First-principles data

Compound; Space group; Case; Functional; Remark; IP [eV]; experiment
strontium fluoride (SrF2); -; (111) slab, about 10 Å thick, with Cl for the outermost F; HSE06; -; 9.60; -
Cd5S3SeTe (11-20); #160; 8.5 Å film; PBEsol; -; 5.66; -
gamma-copper(I) chloride (1 1 0); -; 5.8 Å film; HSEsol; doubtful: the cells may differ in a second way, such as a distortion that only some of them made, so their differences needn't come from the stated change; 6.69; -
ZnCd2SSe2 (1 0 0); #119; 4.2 Å film; HSE06@PBE; -; 6.32; -
hexagonal gallium nitride (10-10); -; 5.6 Å film; PBE0@PBE; -; 6.95; "GaN (P63mc): ionisation energy = 7.5 eV (p-type; sum of electron affinity and band gap)"
Sn3SeTe2 (10-10); #164; 7.6 Å film; HSE06; -; 5.11; -
beta-germanium nitride (0001); -; 7.7 Å film; revPBE+D3(BJ); -; 5.84; -
Pb2SnSeTe2 (11-20); #164; 8.9 Å film; WC; -; 4.51; -
Bi2Sb4Te5Se4; -; free-standing 2D crystal; HSE06; doubtful; 5.61; -
Al5P2As3 (11-20); #160; 4.0 Å film; PBE; -; 5.78; -
YBiO2Cl2; -; sheet; HSE06@PBE; -; 7.63; -
ZnCdMgO3 (11-20); #156; 8.4 Å film; vdW-DF-C09; -; 5.39; -
GaInS2; #164; free-standing 2D crystal, 2 layers; PBE0@PBE; -; 6.80; -
Al2GaIn2As5 (0 1 0); #8; 8.3 Å film; PBEsol; -; 5.13; -
RbO3Br (11-20); #160; 9.2 Å film; r2SCAN+D3(BJ)-ATM; -; 6.95; -
phosphorus (P); -; free-standing 2D crystal; LDA; -; 6.33; -